Computed values

half-monolayer (2×1) phase of O in triply coordinated sites on Mo(110), Mo atom (bonded to 2 O and 2 Cl, and to O and Mo of the surface) of intact adsorbed MoO2Cl2, adsorption density 0.89 nm⁻² by r2SCAN on r2SCAN+rVV10 geometries (remark: partly dissociated, with a bond stretched by over 18%) -> ground-state Bader charge of Mo 2.08 e, Bader charge on Mo in the core-hole state, including the charge of the hole 1.66 e, gain in QTAIM electron population of the adsorbate due to the core hole (exaggerates the charge transfer) 1.17